First-principles data

compound	symmetry	case	theory	remark	result
SiH₂Cl₂ on hydroxylated wz-ZnO(10-10) (3.0 terminal OH, 3.0 bridging OH, 3.0 H₂O per nm²)	-	molecularly adsorbed at 0.75 per nm²	r2SCAN+rVV10	not checked against measurements; at best metastable, as a reacted form is lower in r2SCAN+rVV10	adsorbate binding energy E_b (more negative = stronger binding) -1.10 eV
amorphous Ga-Zn oxide (Ga:Zn = 1:2)	-	Zn atom (bonded to 4 O at 1.94 to 2.16 Å), defect-free, quenched sample 1	r2SCAN with semicore states	such values missed their lab check; a learned potential made the glass	C_Q(⁶⁷Zn) -12.2 MHz
h-BN	P63/mmc	vacancy of B, at the measured lattice, charge -2, spin 1/2, about Cs symmetry, nucleus: N with 3 B at 1.44 to 1.49 Å, 2.47 Å from the atom with the most spin, mean of 2 alike	HSE06	-	spin-up minus spin-down p occupation in the atom's PAW sphere 0.015 electrons
an interstitial O2 molecule in amorphous In-Ga-Zn oxide (In:Ga:Zn = 3:2:1)	-	mean over sites beside voids, Fermi level at the conduction band minimum, against O2 gas	HISS	a learned potential made the glass; not checked against measurements, and a related check on crystals missed; without dispersion	formation energy in charge state 0 1.12 eV; formation energy in charge state -1 0.05 eV; formation energy in charge state -2 -0.72 eV
reaction CH₃CC* + O* → CH₂CC* + OH* on the Mo(110) surface	-	-	r2SCAN+rVV10//rev-vdW-DF2	not checked against measurements	energy change of the surface reaction, each species adsorbed on its own 1.30 eV
amorphous Al₂O₃ with 7.2×10¹⁴ OH/cm²	-	reaction O-[C3H9Si]* + MoCp2H2 → O-MoH(C5H5)2* + [C3H9Si]H (MoCp2H2 = bis(cyclopentadienyl)dihydridomolybdenum) at a full inhibitor layer of (dimethylamino)trimethylsilane (bound by SiMe3(NMe2) + H* → SiC3H9* + C2H7N; 2.7 per nm²), at a gas pressure of 10 Pa, in a 1.11 nm² simulation cell	transition-state theory on optB88-vdW//r2SCAN+rVV10	not checked against measurements; one patch of a glass that a learned potential made; the slab has a lower form; with estimated vibrations	log10[k_des(product) (s⁻¹)] at 250 °C 12.6
gas-phase dissociative electron attachment e⁻ + MeCH=NH → CH3CNH⁻ + H	-	parent molecule: ethanimine	PBE0-D3(BJ)//ωB97X-D3(BJ)	not checked against measurements	thermochemical onset at 0 K 3.60 eV
non-crystalline In–Ga–Zn oxide with [In]:[Ga]:[Zn] = 1:3:6	-	O atom (neighbours Ga at 1.83 Å (which has 3 O), Ga at 2.04 Å (5 O), In at 2.17 Å (5 O), Zn at 2.39 Å (5 O); 3.08 Å from the defect) at an O vacancy (charge +1; the missing O was bonded to 2 Ga and 1 Zn; nearest metals Ga at 1.7 Å, Ga at 1.8 Å, Zn at 2.6 Å, Zn at 3.2 Å and Ga at 3.3 Å)	r2SCAN	a learned potential made the glass; this form is never the stable one in HSE06	site-projected s spin magnetisation (PAW sphere) 0.002 electrons; on-site p spin magnetisation within the PAW radius 0.066 electrons
clean Cu(111)	-	bis(cyclopentadienyl)dimethylhafnium adsorbed, A = 0.88 nm² per cell	transition-state theory on r2SCAN+rVV10	-	activation energy of non-dissociative desorption at 250 °C (Arrhenius) 0.86 eV; log10 of the pre-exponential factor for molecular desorption in s⁻¹ at 250 °C 17.3; log10 k_des (k_des in s⁻¹) for desorption of the intact molecule at 150 °C 7.1; log10 k_des (k_des in s⁻¹) for desorption of the intact molecule at 250 °C 9.0; log10 k_des (k_des in s⁻¹) for desorption of the intact molecule at 350 °C 10.4; log10 k_des (k_des in s⁻¹) for desorption of the intact molecule at 450 °C 11.3
one tin atom on an unsupported 1H-MoS₂ monolayer with a pair of sulfur vacancies stacked directly above one another in the two faces	-	-	r2SCAN+rVV10	not checked against measurements; the top is a crossing of two electronic states; assumes that the spin changes freely	barrier to cross the sheet from its landing position 3.82 eV
loss of one H atom from adsorbed CH₃C(C)CCH₂ to the Ru(0001) surface, leaving CH₃C(C)CCH* and H*	-	-	RPBE//rev-vdW-DF2	not checked against measurements	energy change of the surface reaction, each species adsorbed on its own -0.26 eV
homogeneous gas reaction RhH(CO)₄ + H → Rh(CO)₄ + H₂ (abstraction by H)	-	-	ωB97X-D3(BJ)	-	bond length r(Rh–H) (reactant 1, reacting bond) 1.58 Å; MBO of the reacting Rh–H bond in reactant 1 0.78; first reactant's Hirshfeld charge on rhodium 0.16 e
reaction NbH₃(g) + e⁻ → NbH₂⁺(g, rearranged) + H⁻(g) + e⁻	-	-	r2SCAN-D4//ωB97X-D3(BJ)	not checked against measurements; a structure keeps a stray imaginary mode	thermochemical onset at 0 K 9.17 eV
Si₄₀C₄₄H₆₀ model of a-SiC:H at 42 at% H	-	reaction Si-C + H2 → Si-H + H-C of one molecule with one Si-C bond, at one 1.94 Å bond picked for a low transition state, with the attacked Si bonded to 3 C and 1 Si, and the leaving C to 1 H and 3 Si at angles of 105°, 111° and 112° to the bond, with the molecule beside it, before it reacts	r2SCAN+rVV10	the glass is a bond-switching model	d(Si–C) between the attacked and leaving atoms 1.94 Å; d(Si–H) between the attacked atom and the attacking atom from the molecule 2.39 Å; internuclear distance r between the attacking and transferred H atoms of the molecule 0.74 Å; distance between the leaving C and the transferred H 3.21 Å
SiMe3(NEt2) adsorbed on amorphous HfO2 with 6.7 OH per nm²	-	coverage 0.84 per nm², intact	r2SCAN+rVV10	one small patch, and a learned potential made the glass	total Bader charge summed over the adsorbate atoms, net of nuclear charge 0.05 e; adsorbate-induced shift of the vacuum level -0.42 eV
(W_Ga + H) near the a-SiO₂/a-InGaZnO₄ interface (model 2)	-	4.0 Å into the a-InGaZnO₄ from interface 1	HSE06	one site in one model; includes a wider rearrangement of the stack; an unsure charge correction; not checked against measurements	E_b (positive if bound) vs. interstitial H 5.0 Å into amorphous InGaZnO₄, E_F at the valence band maximum of amorphous InGaZnO₄ -0.48 eV; hydrogen binding energy with respect to interstitial H 5.0 Å into amorphous InGaZnO₄ (positive = bound), Fermi level in the middle of the amorphous InGaZnO₄ band gap -0.48 eV; binding energy (positive if bound) relative to interstitial H 5.0 Å into the amorphous InGaZnO₄, Fermi level at the CBM of amorphous InGaZnO₄ -0.48 eV
non-crystalline In–Ga–Zn oxide with [In]:[Ga]:[Zn] = 1:2:1	-	O atom (of a hydroxyl; neighbours Ga at 2.15 Å (which has 5 O), In at 2.19 Å (6 O), In at 2.27 Å (3 O); H at 0.969 Å; 0.97 Å from the defect) at interstitial H (charge -1; as a hydroxyl; nearest metals In at 2.6 Å, Ga at 2.6 Å, In at 2.6 Å, Ga at 2.9 Å and Ga at 3.3 Å)	LAK on r2SCAN geometries	such values missed their lab check; a learned potential made the glass; metals trap two of the electrons, and in HSE06 such forms are almost never as stable as charge +1; includes a lasting rearrangement of the glass	¹⁷O quadrupole coupling C_Q (eQV_zz/h) -6.14 MHz; EFG tensor asymmetry 0.26
electron attachment to an isolated Ti(SiCl₃)Cl₃ molecule with dissociation into neutral TiCl₃ and the SiCl₃⁻ anion	-	-	PBE0-D3(BJ)//ωB97X-D3(BJ)	not checked against measurements	thermochemical onset at 0 K -1.11 eV
Ti5Ge3	P63/mcm	r2SCAN structure	LAK + Boltzmann transport with a constant mean free path	not checked against measurements	orbital MR (B ⊥ I, Bλ = 100 T nm, three-axis average) 1.2 %; orbital MR (B ⊥ I, Bλ = 1000 T nm, three-axis average) 33 %; relative resistivity change from orbital motion in a longitudinal magnetic field, averaged over three axes at Bℓ = 100 T nm 0.37 %; relative resistivity change from orbital motion in a longitudinal magnetic field, averaged over three axes at Bℓ = 1000 T nm 9.4 %
Cu substituting for one Rh atom at a depth of 0.2 Å in Al/Rh-terminated RhAl(110)	-	-	rev-vdW-DF2	this method missed its lab check on pure metals	E_f(Cu_Rh) with respect to solid Cu and Rh 1.08 eV; E_seg (vs. equivalent site 4.3 Å deep, negative when this site is preferred) -0.90 eV
amorphous In-Ga-Zn oxide (In:Ga:Zn = 1:1:4)	-	O atom (bonded to 1 Ga and 2 Zn; 3.72 Å from the defect) at interstitial H (charge -1; as a hydroxyl; nearest metals Zn at 2.4 Å, Zn at 2.6 Å, Zn at 2.6 Å, Ga at 2.7 Å and In at 2.7 Å)	r2SCAN	such values missed their lab check; a learned potential made the glass; the structure isn't a minimum in HSE06; it may ionize in a larger cell; metals trap two of the electrons, and in HSE06 such forms are almost never as stable as charge +1	¹⁷O quadrupole coupling C_Q (eQV_zz/h) 4.23 MHz; EFG tensor asymmetry 0.46
Si_C defect near the polar-face SiO₂/4H-SiC interface	-	z = 0.4 Å on the 4H-SiC side of interface 2 (C-face (000-1) 4H-SiC against SiO₂), bonded to 4 Si atoms	r2SCAN	one site in one model; one charge is only metastable; includes a wider rearrangement of the stack; the same calculation in HSE06 missed its lab check	trap energy E_T − E_V for the +2/+1 transition, with E_V of 4H-SiC -1.50 eV
fluorinated (110)-oriented rutile SnO₂ with a surface fluorine concentration of 9.3 atoms nm⁻²	-	reaction Sn* + 4 F* + 3 HCl(g) → Sn vacancy + SnFCl3(g) + 3 HF(g) at a top Sn atom (originally bonded to 5 O and 1 F), surface area of 1.29 nm² per cell	ωB97M-V//r2SCAN+rVV10	r2SCAN+rVV10 missed its lab check on which materials etch; sensitive to the slab's thickness	overall reaction energy, normalized per atom removed 4.76 eV
W ad-cluster of 5 atoms on Ta(110)	-	minimum-energy surface-parallel geometry	r2SCAN+rVV10	-	shortest intracluster W–W distance 2.49 Å; d_min to surface Ta 2.47 Å; net atomic charge summed over the cluster, Bader method -2.02 e; Σm_Hirshfeld over the cluster atoms (spin only) 0.0 μ_B; adhesion energy relative to the free cluster frozen in its supported geometry (positive = bound) 21.78 eV